CoMn2B2 (#65) | hybrid DFT (HSE06) | formation energy: -0.22 eV per atom